Cs2PbCl2F2 [I4/mmm]
functional: HSE06
theoretical E$_{g}$: 4.36 eV